We ran r²SCAN on Co migration by the vacancy mechanism in WC [P-6m2] (on C's site, paired with a vacancy of C) (remark: this method missed its lab check) and found that its activation energy for diffusion with a frozen-in vacancy concentration is 2.57 eV.
When monolayer In2S3 in the α-In2Se3 structure (at -4% biaxial strain, in a form with sixfold metals and the middle anion moved along a lattice vector, on the polar form's lattice) is calculated with GGA-PBEsol (remark: not checked against measurements), the ΔE relative to the polar phase is -141.30 meV per 5-atom cell.
When gaseous Si(vinyl) (name: vinylsilicon) is calculated with ωB97M-V//ωB97X-D3(BJ), the silicon 3p content of the orbital vacated by vertical electron removal is 74 %, the carbon 2p content of the orbital vacated by vertical electron removal is 24 % and the rms radius of the orbital vacated by ionization without geometry relaxation is 2.0 Å.
We ran r²SCAN on the (0001) facet of MoP (molybdenum phosphide) [P-6m2, #187] (WC-type structure, 15.9 Å slab, relaxed in the 1×1 cell, cut between atomic planes 1.59 Å apart, with P outermost on one side and Mo on the other, on the side cut with Mo outermost, for the outermost Mo atom) and found that its out-of-plane displacement Δz from the bulk site (positive outward) is -0.11 Å, its lateral displacement relative to the bulk-terminated position is 0.00 Å, its net Bader charge is 0.42 e and its shortest Mo-P interatomic distance is 2.33 Å.
When a single gas-phase pair of neutral Rb and Os atoms (lowest-lying state found, measured from the free-atom dissociation limit) is calculated with scalar-relativistic CCSD(T) (remark: not checked against measurements), the pair potential V(r) at r = 0.5 Å is 3288.2 eV, the pair potential V(r) at r = 0.6 Å is 1729.9 eV, the pair potential V(r) at r = 0.7 Å is 988.6 eV, the pair potential V(r) at r = 0.8 Å is 596.7 eV, the pair potential V(r) at r = 0.9 Å is 368.3 eV and the pair potential V(r) at r = 1 Å is 230.5 eV.
We ran r²SCAN on the P6₃mc phase of GaN with 1.39% of its gallium atoms replaced by germanium (6.1×10²⁰ cm⁻³) (periodic charge-neutral doping, pristine r2SCAN lattice constants, SOC not included) (remark: the same calculation in HSE06 missed its lab check) and found that its m*_opt ∥ c (undoped host, rigid bands, same n) is 0.343 m₀ and its optical effective mass for E ⊥ c (pure host, rigid bands, equal electron count) is 0.386 m₀.
When a substrate-free alpha-Al2O3 film (R-3c corundum) with (01-12) orientation and 8 layers of cations (Miller indices based on a 4.8 × 4.8 × 13.0 Å unit cell, relaxed in-plane lattice constants, areas taken before relaxation, unpassivated) is calculated with r2SCAN+rVV10 (remark: not checked against measurements), the lower principal in-plane strain from the bulk's lattice (positive if tensile) is -0.53 %, the higher principal in-plane strain from the bulk's lattice (positive if tensile) is 0.08 % and the energy gained by relaxing the in-plane lattice is 0.8 meV per cation.
We ran r²SCAN on an In atom (bonded to 6 O; 3.22 Å from the defect) at interstitial H (charge +1; as a hydroxyl; nearest metals In at 2.7 Å, In at 2.7 Å, In at 2.8 Å, In at 3.2 Å and Ga at 3.4 Å) in amorphous In-Ga-Zn oxide (In:Ga:Zn = 2:1:1) (remark: such values missed their lab check, which had only other elements; a learned potential made the glass; the sign means little, as η is near 1) and found that its quadrupole coupling constant C_Q of ¹¹⁵In is -298 MHz and its η (EFG) is 1.
We ran RPBE//r2SCAN+rVV10 on the reaction HCl(g) → HCl(surface, split or whole) on HCl-adsorbed anatase TiO2(101) (3.4 HCl/nm², initially bare) (A = 1.16 nm² per surface cell) (remark: not checked against measurements) and found that its integral reaction energy at this coverage, averaged from zero coverage is -0.47 eV and its average ΔE of reaction over the coverage range from 2.6 per nm² to the present coverage is -0.50 eV.
When the gas-phase dissociative ionization e⁻ + Ni(CO)2(NCMe) → Ni(CO)(NCMe)⁺ + CO + 2 e⁻ (NCMe: acetonitrile) is calculated with PBE0-D3(BJ)//ωB97X-D3(BJ) (remark: not checked against measurements; the double hybrid and the other functionals disagree), the 0 K thermochemical threshold energy is 7.42 eV.
We ran ωB97M-V/SMD//B3LYP-D4 with no outer waters on [Cu(NH3)(H2O)2]+ in water (distorted T-shaped, singlet) and found that its ε_HOMO is -8.848 eV, its ε_LUMO (orbital may be diffuse) is 0.523 eV, its continuum solvation free energy ΔG_solv is -269.2 kJ mol⁻¹ and its dipole moment relative to the centre of mass is 1.20 D.
We ran rev-vdW-DF2 on a bilayer of α-In2Se3-type Ga2Se3 (fourfold side down) in AbBcA CaAbC stacking (sites lettered from the bottom, anions in capitals) (remark: not checked against measurements; rough, as the gap is nearly or fully closed) and found that its electrostatic potential jump from the vacuum below to the vacuum above is -1969.5 mV, its interlayer C-mode frequency (rigid-layer approximation) is 11.4 cm-1 and its interlayer breathing mode of rigid layers is 22.9 cm-1.
When Sb incorporated on the Ga sublattice (Sb_Ga) in GaN (gallium nitride) (charge state +2, free-carrier scattering neglected, defect concentration 1 × 10²⁰ cm⁻³, T = 300 K, RTA) is calculated with r2SCAN + T-matrix and Boltzmann transport (remark: this method missed its lab check on dopants that give free carriers; the defect's scattering is probably a little low), the 50% accumulation frequency of the lattice thermal conductivity is 2.3 THz and the phonon MFP at 50% thermal conductivity accumulation is 690 nm.
We ran PBEsol on r2SCAN+rVV10 geometries on a wurtzite Al0.67Sc0.33N(0001) capacitor with short-circuited Al(111) electrodes (8 cation planes thick, ordered alloy with zigzag chains of the rarer cation, fcc Al strained to fit the film, abrupt single-domain model, with 2/3 N added for each outermost cation at its top interface) (remark: not checked against measurements; an electrode reconstructed) and found that its Δ[(φn,top + φn,bottom)/2] between polarization states (up − down) is -0.03 eV and its [E(P↑) − E(P↓)]/A is -0.16 J m-2.
We ran r2SCAN + T-matrix on Sn on As's site in cubic BAs [F-43m] (charge -1) (remark: not checked against measurements) and found that its resonant frequency of phonon–defect scattering is 4.0 THz.
We ran r2SCAN+rVV10 on the band of the wag of NH2 bonded to Hf and Si (the lower in wavenumber of 2 such; one mode per cell) at the reacting site after the step N-H* + HfCl4 → N-HfCl3* + HCl on α-cristobalite SiO2(101) with a surface NH2 density of 4.9 nm⁻² (A_cell = 1.6 nm²) (remark: one of several forms of this termination; the product may have lower forms) and found that its contribution of the assigned motion to the band is 72 %.